Computed values

wurtzite boron phosphide, -2% biaxial strain in the (0001) plane by GGA-PBE -> elastic strain energy 14.07 meV per atom, half-trace of the in-plane stress tensor (compression negative) -9.925 GPa
BaSrCuO3 [Imm2], +1% biaxial strain in the (001) plane by SevenNet-0+D3(BJ) (machine-learned potential) -> elastic strain energy 1.564 meV per atom, half-trace of the in-plane stress tensor (compression negative) 1.529 GPa
AgCu2Au [P3m1], +2.4% biaxial strain in the (10-10) plane by GGA-PBEsol (remark: doubtful) -> elastic strain energy 8.712 meV per atom, half-trace of the in-plane stress tensor (compression negative) 4.541 GPa
Ga2TeSe [P-3m1], +2.4% biaxial strain in the (0001) plane by PBE+D3(BJ) -> elastic strain energy 8.068 meV per atom, half-trace of the in-plane stress tensor (compression negative) 1.956 GPa
hexagonal zirconium nitride [P6₃/mmc, #194], +1.6% biaxial strain in the (0001) plane, other dimensions held by PET-OMAD-S (machine-learned potential) -> elastic strain energy 10.03 meV per atom, half-trace of the in-plane stress tensor (compression negative) 8.314 GPa
rhombohedral Sc₂CO [R3̄m, #166], -0.8% biaxial strain in the (0001) plane by MACE-MPA-0 (machine-learned potential) -> elastic strain energy 2.171 meV per atom, half-trace of the in-plane stress tensor (compression negative) -3.600 GPa
Pt2Ni2GeSi3 [Pm], -2% biaxial strain in the (100) plane by MACE-MPA-0 (machine-learned potential) -> elastic strain energy 7.498 meV per atom, half-trace of the in-plane stress tensor (compression negative) -4.336 GPa
hexagonal TiMoN₂ [P6̄m2, #187], +2% biaxial strain in the (0001) plane by CHGNet 0.3.0 (machine-learned potential) -> elastic strain energy 9.634 meV per atom, half-trace of the in-plane stress tensor (compression negative) 7.341 GPa
GeSiO4 [I41md], +1% biaxial strain in the (001) plane, other dimensions held by CHGNet 0.3.0 (machine-learned potential) -> elastic strain energy 2.467 meV per atom, half-trace of the in-plane stress tensor (compression negative) 4.303 GPa
hexagonal Pd₆Ge₂Si [P6̄2m, #189], +3.6% biaxial strain in the (0001) plane by PET-MAD-S 1.6 (machine-learned potential) -> elastic strain energy 7.791 meV per atom, half-trace of the in-plane stress tensor (compression negative) 2.165 GPa
monoclinic TaW₇ [P2/m, #10], -1.5% uniaxial strain along [001] by EAM (force field) -> elastic strain energy 4.276 meV per atom, uniaxial stress (tension positive) -5.695 GPa
cubic CoAl₃ [Pm3̄m, #221], -1.2% uniaxial strain along [111] by SevenNet-l3i5 (machine-learned potential) -> elastic strain energy 0.834 meV per atom, uniaxial stress (tension positive) -1.651 GPa
rhombohedral Ru₅Ir [R32, #155], -1% uniaxial strain along [11-20] by MACE-MPA-0 (machine-learned potential) -> elastic strain energy 2.750 meV per atom, uniaxial stress (tension positive) -6.346 GPa
tetragonal HZO [P4̄m2, #115], -0.5% biaxial strain in the (001) plane by MACE-MPA-0 (machine-learned potential) -> elastic strain energy 0.980 meV per atom, half-trace of the in-plane stress tensor (compression negative) -2.740 GPa
rhombohedral EuPbS₂ [R3̄m, #166], -3% biaxial strain in the (0001) plane by SevenNet-l3i5 (machine-learned potential) -> elastic strain energy 11.59 meV per atom, half-trace of the in-plane stress tensor (compression negative) -2.383 GPa
rhombohedral ZrHfGeN [R3m, #160], -1.5% uniaxial strain along [0001] by PET-OMat-S (machine-learned potential) -> elastic strain energy 0.922 meV per atom, uniaxial stress (tension positive) -1.230 GPa
CaSn3Se2S2 [P4/mmm], +2% biaxial strain in the (001) plane by GGA-PBEsol -> elastic strain energy 8.792 meV per atom, half-trace of the in-plane stress tensor (compression negative) 2.689 GPa
tetragonal scandium phosphate [I4̄, #82], +2.4% biaxial strain in the (001) plane, other dimensions held by PET-OMAD-S (machine-learned potential) -> elastic strain energy 13.72 meV per atom, half-trace of the in-plane stress tensor (compression negative) 4.066 GPa
Au2Pb [Fd-3m], +1.2% biaxial strain in the (110) plane by WC -> elastic strain energy 2.365 meV per atom, half-trace of the in-plane stress tensor (compression negative) 1.537 GPa
Al6MoO12 [R-3], +2.25% shear strain between [11-20] and [1-100] by GGA-PBEsol -> elastic strain energy 1.769 meV per atom, shearing stress (τ) 2.795 GPa
In2AlAsSb2 [P3m1], +3% biaxial strain in the (0001) plane by DFT-LDA -> elastic strain energy 17.47 meV per atom, half-trace of the in-plane stress tensor (compression negative) 2.968 GPa
monoclinic Bi₄PO₄I [C2/m, #12], +0.75% biaxial strain in the (001) plane by GGA-PBEsol -> elastic strain energy 0.766 meV per atom, half-trace of the in-plane stress tensor (compression negative) 1.012 GPa
orthorhombic cesium peroxide [Immm, #71], +1% biaxial strain in the (100) plane by PET-MAD-S 1.6 (machine-learned potential) -> elastic strain energy 0.758 meV per atom, half-trace of the in-plane stress tensor (compression negative) 0.421 GPa
zinc-blende cadmium telluride, +1% uniaxial strain along [111], other dimensions held by bond-order (force field) -> elastic strain energy 0.668 meV per atom, uniaxial stress (tension positive) 0.626 GPa
rhombohedral HfTi₃C₃N [R3m, #160], -0.5% biaxial strain in the (0001) plane by PET-OMat-S (machine-learned potential) -> elastic strain energy 0.887 meV per atom, half-trace of the in-plane stress tensor (compression negative) -2.657 GPa
hexagonal boron nitride [P6̄m2, #187], -0.5% uniaxial strain along [11-20] by rev-vdW-DF2 -> elastic strain energy 0.623 meV per atom, uniaxial stress (tension positive) -4.264 GPa
rhombohedral Co₃NiGeSi₃ [R3, #146], +2.25% shear strain between [11-20] and [1-100] by GFN1-xTB (tight binding) -> elastic strain energy 1.255 meV per atom, shearing stress (τ) 1.486 GPa
SiGe [Pmma], -0.8% uniaxial strain along [001] by GFN1-xTB (tight binding) -> elastic strain energy 0.348 meV per atom, uniaxial stress (tension positive) -0.597 GPa
β-tantalum [P4₂/mnm, #136], -1% uniaxial strain along [001] by spline MEAM (force field) -> elastic strain energy 1.164 meV per atom, uniaxial stress (tension positive) -2.021 GPa
P2Te3 [Pnma], -2% biaxial strain in the (100) plane by PBE+D3(BJ) -> elastic strain energy 6.360 meV per atom, half-trace of the in-plane stress tensor (compression negative) -1.908 GPa
orthorhombic SnSi₂O₆ [C222, #21], +2.4% uniaxial strain along [010], other dimensions held by rigid-ion Morse (force field) -> elastic strain energy 4.201 meV per atom, uniaxial stress (tension positive) 3.364 GPa
Ge2SnSe2Te [Imm2], +4.5% shear strain between [001] and [100] by PET-OMAD-S (machine-learned potential) -> elastic strain energy 7.716 meV per atom, shearing stress (τ) 2.198 GPa